r²SCAN run on Ag2HgSnS2Te2 (space group C2, monoclinic), phosphorus replacing sulfur, 1 in 8 finished: cell length a = 13.83 Å, b = 6.048 Å, unit cell dimension c = 6.074 Å, average bond length at the dopant site (4 nearest neighbors) = 2.447 Å, change in average atomic volume = -0.307 %
DFT-LDA run on Pt2Cu3Al4 (space group P2/m) finished: D(E) averaged from about 0.4 eV below to about 0.4 eV above EF = 0.354 states/eV per atom
SevenNet-l3i5 (machine-learned potential) run on Au3Ag2In (space group P-6m2, hexagonal), (11-20) slab, 7.4 Å film finished: surface formation energy = 0.6 J/m^2
r2SCAN+SOC run on Y4SiGeS2 (space group I-4m2, tetragonal), (100) slab, 14.1 Å film finished: D(E) averaged from about 0.2 eV below to about 0.2 eV above EF = 0.179 states/eV per atom
HSEsol run on RbGaF3 (space group P-1, triclinic) (remark: doubtful) finished: reciprocal of the direction-averaged inverse hole effective mass = 4.755 m0
HSE run on TiPt5, (100)-oriented film, about 10 Å thick, with Cu for the outermost Pt finished: calculated energy band gap = 0.0 eV
HSE run on ScZrRuCo (space group F-43m, cubic), (110) slab, 4.5 Å film finished: calculated energy band gap = 0.0 eV
HSE run on SnSi10C (space group Pm, monoclinic), gallium replacing silicon (site 10 of 10), 1 in 40 finished: calculated HOMO-LUMO energy gap ΔEHL = 0.000 eV
r²SCAN run on EuZnSbF (space group P4/nmm), (100) surface, 8.5 Å film (remark: doubtful: it includes the strain energy of another functional's geometry) finished: surface formation energy = 0.6 J/m^2
DD-RSH-CAM run on LiAcSbH (space group P3m1, trigonal), neutral hydrogen-site vacancy, 32-atom cell finished: total magnetic moment per cell = 1 μ_B, largest atomic spin magnetic moment = 0.056 μ_B
HISS run on FePt3Ga (space group C2/c, monoclinic), (100) slab, 6.5 Å film (remark: doubtful) finished: DOS spin polarization near EF = 1.33 %
HISS run on Cd2Zn4S3Te3 (space group P3m1, trigonal) finished: calculated maximum bandgap in the neighbourhood of the Fermi energy = 1.167 eV, calculated HOMO-LUMO energy gap ΔEHL = 1.167 eV
r2SCAN+SOC run on VRh (space group Cmmm, orthorhombic), (100) slab, 14.4 Å film finished: work function Φ = 4.6 eV
r²SCAN run on rock-salt PbSe (space group Fm-3m), Si substituting for Pb, 1 in 16 finished: cell length a = 6.169 Å, average bond length at the dopant site (6 nearest neighbors) = 3.005 Å, change in average atomic volume = -0.475 %
HSE run on Ba2ZnIn3Ga4 (space group P-4m2), neutral In vacancy (4-fold site), 30-atom cell, from the pure elements (remark: doubtful: it includes the strain energy of another functional's geometry) finished: E_form = 1.3 eV
HISS run on andalusite (Al2SiO5), indium replacing aluminum (6-fold site), 1 in 8 finished: calculated maximum bandgap in the neighbourhood of the Fermi energy = 7.359 eV, calculated HOMO-LUMO energy gap ΔEHL = 7.359 eV [expt.: undoped Al2SiO5 (andalusite, Pnnm): band gap = 9.2 eV (300 K, normal-incidence specular reflectance)]
GGA-PBEsol run on Rb2PdH4 (space group I4/mmm, tetragonal) finished: C33 = 29.42 GPa, C44 = 6.47 GPa, Poisson's ratio (Voigt–Reuss–Hill average) = 0.297, longitudinal wave velocity of the polycrystalline aggregate = 2.674 km s⁻¹, polycrystalline shear wave velocity = 1.436 km s⁻¹, θD from the mean sound velocity = 173.9 K
r2SCAN+rVV10 run on Cs2NiCl5 (space group I4mm), (100) surface, 10.8 Å film (remark: doubtful: it includes the strain energy of another functional's geometry) finished: surface formation energy = 0.2 J/m^2
r²SCAN run on Y2OS2 (space group P21/c, monoclinic), selenium replacing sulfur (5-fold site), 1 in 16 finished: calculated maximum bandgap in the neighbourhood of the Fermi energy = 2.888 eV, calculated HOMO-LUMO energy gap ΔEHL = 2.888 eV
HSEsol run on CuSbS2 (copper antimony disulfide) (space group P-1, triclinic), neutral sulfur-site vacancy (3-fold site), 32-atom cell finished: calculated maximum bandgap in the neighbourhood of the Fermi energy = 1.365 eV, calculated HOMO-LUMO energy gap ΔEHL = 1.365 eV [expt.: undoped CuSbS2 (Pnma): band gap = 1.5 eV]
r2SCAN+D3(BJ) run on Zr3S2Se4 (space group C2/m, monoclinic), two-dimensional structure, 1 layer finished: average nearest-neighbor distance = 2.614 Å, height difference Δz between the highest and lowest atoms = 3.216 Å, cell length a = 3.759 Å, b = 19.50 Å
r²SCAN run on MgLa2Al7 (space group P-4m2, tetragonal), cadmium replacing aluminum (site 1 of 5), 1 in 28 finished: energy of substitution = -0.1 eV
r2SCAN+D4 run on Al3BNP3 (space group Cm, monoclinic) finished: average volume per atom = 15 Å³/atom
GGA-PBEsol run on Fe5Si (space group P-3m1) finished: average volume per atom = 11 Å³/atom